DFT results

HISS + one-dimensional multiphonon theory with HSE06 coupling predicts that P replacing O (P_O) in monoclinic InGaZnO4 in P2/m, #10 (cation-ordered structure, O site coordinated by 3 In + 1 Zn (mean distance 2.12 Å), total magnetic moment 1 μB for q = +6 and 0 μB for q = +5) (remark: it has rearranged away from the named sites; one charge is never the lowest (negative U); an unsure charge correction; other routes probably dominate; such values missed their lab check badly, and real capture can be far faster) has a direct multiphonon electron capture cross-section at 300 K, charge state +6 of 6.2e-23 cm².
HSE06 + one-dimensional multiphonon theory predicts that Be on a lattice site (Be_C) in cubic C in Fd-3m, #227 (total magnetic moment 2 μB for q = 0 and 1 μB for q = -1) (remark: the spin is unsure; the carrier changes its orbital on the way; from an extrapolated curve; other routes probably dominate; such values missed their lab check badly, and real capture can be far faster) has a direct nonradiative multiphonon hole capture cross section at T = 300 K, initial charge state -1 of 1.2e-15 cm², a direct nonradiative multiphonon hole capture cross section at T = 150 K, initial charge state -1 of 2.2e-15 cm², a direct nonradiative multiphonon hole capture cross section at T = 450 K, initial charge state -1 of 9e-16 cm², a hole capture coefficient C_p at 300 K by direct multiphonon capture, initial charge state -1 of 1.7e-08 cm³/s and an apparent activation energy E_σ for hole capture at charge -1, from the cross-section near 300 K of -0.02 eV.
HISS + one-dimensional multiphonon theory with HSE06 coupling predicts that Ru on Zr's site in monoclinic ZrO2 in P21/c (net spin 3 μB at charge +1 and 2 μB at charge 0) (remark: the host also self-traps holes; such values missed their lab check badly, and real capture can be far faster) has a direct nonradiative multiphonon hole capture cross section at T = 300 K, initial charge state 0 of 9.4e-20 cm².
DD-r²SCAN + one-dimensional multiphonon theory with HSE06 coupling predicts that the H-Zr pair (H_i–Zr_Hf) in monoclinic HfO2 in P2_1/c, #14 (N↑ − N↓ equivalent to 1 μB at q = 0 and 0 μB at q = -1, higher-lying local minimum at q = 0) (remark: one charge is never the lowest (negative U); depends on where the coupling is taken; such values missed their lab check badly, and real capture can be far faster) has a direct multiphonon electron capture cross-section at 300 K, charge state 0 of 1.8e-18 cm².